Calculated properties

Within r2SCAN meta-GGA, HfTiSe4 (P21) is found to have a mean distance from Hf to its 7 nearest neighbours of 2.717 Å and a mean distance from Ti to its 7 nearest neighbours of 2.655 Å.